Calculated properties

* chalcopyrite MgSiAs2 (space group I-42d): PET-OMat-S (machine-learned potential) bulk elastic modulus 58 GPa